First-principles data

Si (space group P21/m), (110) surface, 9.7 Å film, hydrogen-capped | HSE | VBM depth below vacuum 5.10 eV